zinc blende ZnS (F-43m, cubic), Na_Zn, charge -1, atom: S with 3 Zn at 2.28 Å and 1 Na at 2.55 Å, 2.6 Å from the defect by PBEsol ΔSCF on r2SCAN geometries (remark: such values missed their lab check, which had only other elements) -> S 2p core-level shift relative to the perfect crystal -0.96 eV
the reaction Ru(dmpd)2* → Ru(CH3C(CH)CHC(CH2)CH3)(dmpd)* + H* on Ru(0001) precovered with 5.0 O per nm², 1.59 nm² cell, dmpd: 2,4-dimethylpentadienyl by harmonic transition-state theory on optB88-vdW//rev-vdW-DF2 (remark: the same calculation in rev-vdW-DF2 missed its lab check on clean surfaces' barriers; may be too fast, as any rise to the separated fragments isn't counted) -> log10 of the forward rate coefficient in s⁻¹ at 200 °C 11.2, log10 of the forward rate coefficient in s⁻¹ at 300 °C 11.6, log10 of the forward rate coefficient in s⁻¹ at 400 °C 11.9
wurtzite AlN with Be on 25% of the cation sites and Ti on 25% of the cation sites, stress-free, one quasi-random Al24Be12Ti12N48 cell, uniform polarization reversal through the layered hexagonal structure by GGA-PBEsol (remark: not checked against measurements) -> energy barrier to polarisation reversal, ΔEb 74.8 meV per formula unit, E_reversed − E_initial (dopants fixed in place) 7.9 meV per formula unit, half of the polarisation reversal 2P_s along the c-axis 116.6 μC cm⁻²
amorphous ternary oxide containing indium and zinc in a mole ratio of 1 to 3, O atom (bonded to 2 In and 2 Zn; 2.92 Å from the defect) at interstitial H (charge +1; as a hydroxyl; nearest metals Zn at 2.2 Å, Zn at 2.3 Å, Zn at 2.5 Å, Zn at 2.7 Å and Zn at 2.7 Å) by r2SCAN meta-GGA (remark: not checked against measurements; a learned potential made the glass; without the cell's charged background, about 0.2 eV higher per unit of positive charge; with the core hole its sign may differ) -> initial-state ΔBE(O 1s) vs. the O mean in the defect-free film 0.16 eV, defect-induced initial-state shift in the O 1s binding energy of the same atom -0.07 eV
H-containing amorphous SiOCN (11 at.% H, simulated as Si40O40N18C10H14), reaction Si-O + H2S → Si-SH + H-O of one molecule with one Si-O bond, at one 1.62 Å bond picked as typical, with the attacked Si bonded to 3 O and 1 N, and the leaving O to 2 Si at an angle of 120° to the bond by r2SCAN+rVV10 (remark: not checked against measurements; the glass is a bond-switching model) -> energy of the molecular precursor state relative to the gas-phase molecule plus the empty glass -0.43 eV
wurtzite-structure GaN containing 16.7 at.% zinc and 16.7 at.% titanium relative to total cations, (0001) film at -2% biaxial strain, one quasi-random Ga32Zn8Ti8N48 cell, lowest unconstrained path found for polarization reversal in 48 formula units by DFT-LDA (remark: not checked against measurements) -> energy barrier to polarisation reversal, ΔEb 108.4 meV per formula unit
amorphous ternary oxide containing indium and gallium in a mole ratio of 1 to 5, Ga atom (bonded to 5 O; 3.53 Å from the defect) at interstitial H (charge -1; as H on metal; nearest metals Ga at 1.9 Å, In at 1.9 Å, Ga at 3.0 Å, Ga at 3.2 Å and Ga at 3.5 Å) by r2SCAN meta-GGA (remark: not checked against measurements; a learned potential made the glass; usually not the lowest form at this charge; without the cell's charged background, about 0.2 eV higher per unit of positive charge; with the core hole its sign may differ) -> initial-state ΔBE(Ga 1s) vs. the Ga mean in the defect-free film 0.01 eV, defect-induced initial-state shift in the Ga 1s binding energy of the same atom 0.20 eV
the reaction Ni(tmeda)Cl2* + Al(N(CH3)2)2* → Ni(tmeda)Cl* + Al(N(CH3)2)2Cl* on Al-terminated Ni2Al3(10-11), tmeda: tetramethylethylenediamine by rev-vdW-DF2 (remark: this method missed its lab check) -> activation energy Ea (reference: reactants adsorbed separately) 0.50 eV